DFT results

We ran ωB97M-V//r²SCAN+rVV10 on the reaction O-[C8H11O2Si]* + HfCp(NMe2)3 → O-Hf(C5H5)(NMe2)2* + [C8H11O2Si]NMe2* (HfCp(NMe2)3 = (cyclopentadienyl)tris(dimethylamido)hafnium) at a full inhibitor layer of trimethoxy(phenyl)silane (bound by SiPh(OMe)3 + H* → SiC8H11O2* + CH4O; 2.5 per nm²), less one molecule per cell, on amorphous HfO2 with 6.7 OH per nm² (1.19 nm² cell) (remark: not checked against measurements; an unconfirmed saddle; one patch of a glass that a learned potential made; other bonds change too; the reference layer relaxed to a lower form) and found that its transition-state energy (relative to the separated reactants) is 0.64 eV and its activation barrier (from the adsorbed state) is 1.90 eV.
When the reaction [C12H28NSi]* + HfCp(NMe2)3 → NMe2* + [C12H28NSi]Hf(C5H5)(NMe2)2* (HfCp(NMe2)3 = (cyclopentadienyl)tris(dimethylamido)hafnium) at a full inhibitor layer of (dimethylamino)dimethyl(octyl)silane (bound by SiMe2(nOct)(NMe2) → SiC12H28N* + ½ H2; 1.3 per nm²) on Cu (111), bare (1.48 nm² periodic slab model) is calculated with rev-vdW-DF2//r²SCAN+rVV10 (remark: not checked against measurements), the transition-state energy (relative to the separated reactants) is 1.96 eV, the activation barrier (from the adsorbed state) is 2.64 eV and the reaction energy (from the separated reactants to the adsorbed products) is 0.79 eV.
When the reaction [C4H9O3P]H* + MoO2Cl2 → [C4H9O3P]MoO2Cl* + HCl at a full inhibitor layer of butylphosphonic acid (bound by BuPO3H2 + OH* → PC4H10O3* + H2O; 1.4 per nm²), less one molecule per cell, on a-WO3 surface (4.1 OH nm⁻²) representing the native oxide of tungsten (1.46 nm² periodic slab model) is calculated with ωB97M-V//r²SCAN+rVV10 (remark: not checked against measurements; a lower path may exist; from a constrained structure, not a true saddle; one patch of a glass that a learned potential made; the products lie above the transition state), the transition-state energy (relative to the separated reactants) is -0.15 eV.
When the reaction [C5HF6O2]* + Ru(tmm)(CO)3 → [C5HF6O2]Ru(tmm)(CO)2* + CO (Ru(tmm)(CO)3 = tricarbonyl(trimethylenemethane)ruthenium) at a full inhibitor layer of hexafluoroacetylacetone (enol) (bound by Hhfac → C5HO2F6* + ½ H2; 2.5 per nm²) on Ru (0001), bare (1.57 nm² periodic slab model) is calculated with r²SCAN+rVV10 (remark: not checked against measurements; from a constrained structure, not a true saddle), the transition-state energy (relative to the separated reactants) is 2.73 eV and the activation barrier (from the adsorbed state) is 3.22 eV.